Computed values

When gaseous C4H2 (name: butadiyne) is calculated with ωB97M-V//ωB97X-D3(BJ), the energy of the optimised cation relative to the vertically ionised molecule is -0.13 eV.